compound  system  functional  remark  result
Mo in place of one Ru atom in the top plane of the Ru(0001) surface  -  BEEF-vdW on rescaled rev-vdW-DF2 geometries  the same calculation in rev-vdW-DF2 missed its lab check on pure metals  E_f(Mo_Ru) with respect to solid Mo and Ru -0.23 eV; ΔE_seg (this site minus the equivalent site at 4.2 Å depth) -0.01 eV
substitutional Ta on one Al site 1.1 Å below the Al-terminated Al3Ti(110) surface  -  RPBE on rescaled rev-vdW-DF2 geometries  the same calculation in rev-vdW-DF2 missed its lab check on pure metals  E_f(Ta_Al) with respect to solid Ta and Al 0.61 eV; ΔE_seg (this site minus the equivalent site at 4.0 Å depth) 0.02 eV
substitutional Rh on one Si site 1.5 Å below the Si-terminated CoSi2(111) surface  -  r2SCAN+rVV10 on rescaled rev-vdW-DF2 geometries  the same calculation in rev-vdW-DF2 missed its lab check on pure metals; the thin clean slab is slightly more stable with its upper planes slid  E_f(Rh_Si) with respect to solid Rh and Si 0.69 eV; ΔE_seg (this site minus the equivalent site at 6.1 Å depth) 0.29 eV
substitutional W on one Al site 5.8 Å below the Al-terminated RuAl(100) surface  -  BEEF-vdW on rescaled rev-vdW-DF2 geometries  the same calculation in rev-vdW-DF2 missed its lab check on pure metals  E_f(W_Al) with respect to solid W and Al 0.38 eV
one Zn-for-Si substitution 4.4 Å deep in C54-type TiSi2(111) with Si termination  a < b < c setting  rev-vdW-DF2  this method missed its lab check on pure metals; the clean surface is partly reconstructed  E_f(Zn_Si) with respect to solid Zn and Si 0.88 eV
substitutional Mg on the Ni site 0.7 Å below the Ni-terminated δ-Ni2Si(100) surface  lattice parameters b < a < c, Mg moves off the lattice site on relaxation  r2SCAN+rVV10 on rescaled rev-vdW-DF2 geometries  the same calculation in rev-vdW-DF2 missed its lab check on pure metals; the clean slab may be magnetic  Mg-on-Ni substitutional formation energy E_form with chemical potentials from the elemental solids (Ni ferromagnetic) 0.18 eV
Rh(110) with one Rh atom 1.2 Å below the surface replaced by Br  Br moves off-site on relaxation  RPBE on rescaled rev-vdW-DF2 geometries  the same calculation in rev-vdW-DF2 missed its lab check on pure metals  reaction energy for substituting Br for Rh, consuming HBr(g) and yielding ½ H2(g) and Rh(s) -0.17 eV; ΔE_seg (this site minus the equivalent site at 5.2 Å depth) -3.72 eV
substitutional Cu at a top-layer Al site of the Al-terminated Al3Ta(110) surface  -  rev-vdW-DF2  this method missed its lab check on pure metals  E_f(Cu_Al) with respect to solid Cu and Al 0.49 eV; ΔE_seg (this site minus the equivalent site at 5.3 Å depth) 0.00 eV
single B-for-Ni substitution 4.0 Å under the mixed Ni–Si termination of NiSi(111)  indices refer to a cell with b < a < c  RPBE on rescaled rev-vdW-DF2 geometries  the same calculation in rev-vdW-DF2 missed its lab check on pure metals  substitution energy of B for Ni (B referenced to gas-phase BH3 minus 3/2 H2, Ni to ferromagnetic bulk Ni) 1.70 eV
B in place of one Ru atom 4.2 Å below the Ru/Si-terminated CsCl-type RuSi(110) surface  B relaxes off the site  BEEF-vdW on rescaled rev-vdW-DF2 geometries  the same calculation in rev-vdW-DF2 missed its lab check on pure metals  ΔE for host + BH3(g) → host with B in place of one Ru + 3/2 H2(g) + Ru(s) 3.06 eV
P_Rh defect 4.3 Å beneath the Al/Rh-terminated (110) surface of RhAl  -  RPBE on rescaled rev-vdW-DF2 geometries  the same calculation in rev-vdW-DF2 missed its lab check on pure metals  ΔE for host + PH3(g) → host with P in place of one Rh + 3/2 H2(g) + Rh(s) 3.57 eV
Al in place of one Cu atom 3.6 Å below the Cu(100) surface  -  RPBE on rescaled rev-vdW-DF2 geometries  the same calculation in rev-vdW-DF2 missed its lab check on pure metals  E_f(Al_Cu) with respect to solid Al and Cu -0.69 eV; ΔE_seg (this site minus the equivalent site at 5.4 Å depth) 0.00 eV
bromine replacing one silicon atom 2.3 Å beneath the tetragonal MoSi2(110) surface terminated by molybdenum and silicon  -  BEEF-vdW on rescaled rev-vdW-DF2 geometries  the same calculation in rev-vdW-DF2 missed its lab check on pure metals  reaction energy for substituting Br for Si, consuming HBr(g) and yielding ½ H2(g) and Si(s) 4.15 eV; ΔE_seg (this site minus the equivalent site at 4.5 Å depth) -0.26 eV
(100) face of molybdenum with one ruthenium atom incorporated substitutionally in its first atomic layer  -  BEEF-vdW on rescaled rev-vdW-DF2 geometries  the same calculation in rev-vdW-DF2 missed its lab check on pure metals  E_f(Ru_Mo) with respect to solid Ru and Mo -0.49 eV; ΔE_seg (this site minus the equivalent site at 4.6 Å depth) -0.87 eV
one F atom filling a single Ni vacancy 3.8 Å beneath the Si-terminated (111) facet of NiSi2  F moves off-site on relaxation  r2SCAN+rVV10 on rescaled rev-vdW-DF2 geometries  the same calculation in rev-vdW-DF2 missed its lab check on pure metals  E_sub (F from HF(g) − ½ H2(g), Ni to FM bulk Ni) 3.60 eV
I-substituted IrAl(110) (one Al replaced in the terminating Al/Ir plane)  I moves off-site on relaxation  r2SCAN+rVV10 on rescaled rev-vdW-DF2 geometries  the same calculation in rev-vdW-DF2 missed its lab check on pure metals  reaction energy for substituting I for Al, consuming HI(g) and yielding ½ H2(g) and Al(s) 1.17 eV; ΔE_seg (this site minus the equivalent site at 4.4 Å depth) -7.07 eV